DFT results

Cd2Zn3SeTe4 in #160 by PET-OMAD-S+D3(BJ) (machine-learned potential) -> shear modulus (Hill average) 18.14 GPa, Young's modulus (Hill average) 48.74 GPa, elastic constant C11 80.63 GPa, elastic constant C12 38.89 GPa, elastic constant C13 34.55 GPa, elastic constant C33 90.18 GPa
CsLiSe in #187 by PBEsol -> formation energy -1.15 eV/atom
SnGe5Si2 in #35, under biaxial strain of +3% in the (001) plane by r2SCAN -> density of states within about 0.2 eV of the Fermi level 0.018 states/eV per atom, energy relative to the unstrained cell 16.73 meV/atom, mean in-plane stress, positive in tension 3.634 GPa
YAuP in #187 by HSE06 (remark: without LO-TO splitting) -> highest zone-center phonon frequency 303 cm-1